DFT results

Rh6NbHf (No. 187), substitutional Au impurity at the Rh site (site 2 of 2), 1 of 18 replaced | r²SCAN | near-Fermi-level density of states (DOS, window half-width ≈ 0.4 eV) 0.779 states/eV per atom
SnCd2GeP4 (No. 82), substitutional Bi impurity at the Sn site, 1 of 4 replaced | r²SCAN | a-axis length 5.863 angstrom | unit-cell edge length c 11.33 angstrom | mean dopant–neighbour distance over the 4 closest atoms 2.687 angstrom | volumetric strain based on volume per atom 1.502 %
Cu3NiCo6 (No. 156) | PBEsol | a-axis length 2.463 angstrom | unit-cell edge length c 20.31 angstrom
Al3AgLa3Ge2 (No. 189), (10-10)-oriented surface, 18.9 Å thick | LDA | near-Fermi-level density of states (DOS, window half-width ≈ 0.2 eV) 0.455 states/eV per atom